Calculated properties

formula & space group & functional & result \\
\hline
Na5LuW4O16 & C2/m & DFT-r2SCAN & density 5.64 g/cm³; energy above competing phases 43 meV/atom; cohesive energy 5.82 eV/atom \\
Tl2DyCuTe3 & R3m & DFT-r2SCAN & density 7.58 g/cm³; energy above competing phases 15 meV/atom \\
La2CeO4Cl2 & I4/mmm & DFT-r2SCAN & density 5.84 g/cm³; cohesive energy 6.42 eV/atom \\
half-Heusler TiIrSb & F-43m & DFT-r2SCAN & density 10.40 g/cm³; energy above competing phases -230 meV/atom; cohesive energy 5.72 eV/atom \\
SrGaSbO & R3m & DFT-r2SCAN & density 5.16 g/cm³; cohesive energy 4.16 eV/atom \\
NaTlF4 & I41/amd & DFT-r2SCAN & density 6.52 g/cm³; energy above competing phases -21 meV/atom; cohesive energy 3.49 eV/atom \\
La4PdTl12 & P4/mmm & DFT-r2SCAN & density 10.90 g/cm³; energy above competing phases 31 meV/atom; cohesive energy 3.04 eV/atom; states at Fermi level 0.49 per eV per atom \\
Rb2K5MgSn & P-6m2 & DFT-r2SCAN & density 1.37 g/cm³; energy above competing phases 43 meV/atom; cohesive energy 1.26 eV/atom; states at Fermi level 0.68 per eV per atom \\
AgNbMoO6 & P21 & DFT-r2SCAN & density 5.66 g/cm³; energy above competing phases 25 meV/atom; cohesive energy 5.63 eV/atom \\
HgGa2Se2 & P-6m2 & r2SCAN+rVV10 & density 6.29 g/cm³; energy above competing phases 43 meV/atom; cohesive energy 2.94 eV/atom \\
YNiP & I41md & DFT-r2SCAN & density 5.88 g/cm³; energy above competing phases 7 meV/atom; cohesive energy 5.38 eV/atom; states at Fermi level 0.46 per eV per atom \\
LuNiGa5 & P4/mmm & DFT-r2SCAN & density 8.34 g/cm³; energy above competing phases -6 meV/atom; cohesive energy 3.77 eV/atom; states at Fermi level 0.36 per eV per atom \\